Simulation summary

AlH2(EtCp) adsorbed on Al/Ni-terminated NiAl(110)
functional: rev-vdW-DF2
remark: some starts fell apart, so it may be short-lived
shortest interfacial Al–Ni bond, adsorbate Al to surface Ni: 2.35 Å
shortest Al-Al bond length at the adsorbate/surface interface: 2.82 Å
shortest interfacial H–Ni bond, adsorbate H to surface Ni: 1.54 Å
maximum C–C bond distance in the adsorbate: 1.53 Å
maximum Al–C bond distance in the adsorbate: 2.12 Å
maximum Al–H bond distance in the adsorbate: 1.91 Å